crystal, space group, system, functional, remark, result
gaseous MoCl5(OSiMe3), -, name: pentachloro(trimethylsiloxo)molybdenum, ωB97M-V//ωB97X-D3(BJ), -, energy change on structural relaxation of the anion after vertical electron attachment -0.30 eV
O ingress at the Si-terminated (112) face of WSi2 (tetragonal), -, "the most weakly bound atom of an adsorbed layer of 4.8 O atoms/nm² (4 per cell), with the others left on the surface, from its most stable site up to 2.15 Å deep to that 2.15 to 4.3 Å deep", r²SCAN+rVV10 + harmonic transition-state theory on rescaled rev-vdW-DF2 geometries and vibrations, not checked against measurements; a lower route may have been missed, rate constant at 200 °C expressed as log₁₀(k/s⁻¹) -16.4; rate constant at 300 °C expressed as log₁₀(k/s⁻¹) -11.2; rate constant at 400 °C expressed as log₁₀(k/s⁻¹) -7.6
Ir, "Fm-3m, cubic", "Be diffusing by the vacancy mechanism, on Ir's site, paired with a vacancy of Ir", PBEsol on r²SCAN geometries, the same calculation in r2SCAN missed its lab check on differences between solutes, diffusion activation energy at the equilibrium vacancy concentration 3.86 eV; Q at fixed vacancy concentration 2.02 eV
reaction SiH3N(CH3)2* → N(CH3)2* + SiH3* on Ru/Si-terminated CsCl-type RuSi(110) precovered with 12.3 F per nm², -, 0.97 nm² cell, harmonic transition-state theory on r²SCAN+rVV10//rev-vdW-DF2, "the same calculation in rev-vdW-DF2 missed its lab check on clean surfaces' barriers; the surface itself rearranges; the layer rearranges into a lower form than its reference; an adsorbed state may be short-lived; it may split as it lands; the layer has a lower arrangement that the search missed; counts from the reactant's rearranged layer; the top may be too high, as its layer is in a higher form than the reactant's; may include a further rebuilding of the surface; only an estimate, as no saddle converged; may be too fast, as any rise to the separated fragments isn't counted", base-10 logarithm of the forward reaction rate constant in s⁻¹ at 200 °C -57.3; base-10 logarithm of the forward reaction rate constant in s⁻¹ at 300 °C -45.3; base-10 logarithm of the forward reaction rate constant in s⁻¹ at 400 °C -36.8